formula, space group, case, theory, remark, result
tetragonal NbAl3, I4/mmm, "vacancy-mediated migration of Na, on Al's site, paired with a vacancy of Al", RPBE on r²SCAN geometries, not checked against measurements; an upper bound; activation energies built on it missed their lab check, "migration barrier within the (001) plane 1.21 eV; upper bound on the barrier to 3D long-range migration, E_m 1.67 eV; energy of the highest solute–vacancy exchange transition state above the lowest-energy solute–vacancy pair 0.62 eV"
diffusion of the pair of substitutional Ta and a vacancy on Si sites along the (211) twin boundary in C11b MoSi2, -, -, DFT (PBEsol), not checked against measurements, "E_m along [1-20] 3.44 eV; E_m along [21-5] 3.80 eV; migration barrier along the easiest direction, referenced to bulk 2.20 eV"
hexagonal NbB2, P6/mmm, "vacancy-mediated migration of Ta, on Nb's site, paired with a vacancy of Nb", RPBE on r²SCAN geometries, not checked against measurements; activation energies built on it missed their lab check, "migration barrier within the (001) plane 6.10 eV; upper bound on the barrier to 3D long-range migration, E_m 8.12 eV; energy of the highest solute–vacancy exchange transition state above the lowest-energy solute–vacancy pair 6.10 eV"
diffusion of the pair of substitutional Cu and a vacancy on Si sites along the (114)[1-10] symmetric tilt grain boundary in C11b WSi2, -, -, RPBE, not checked against measurements, E_m along [1-10] 1.25 eV; E_m along [22-1] 3.19 eV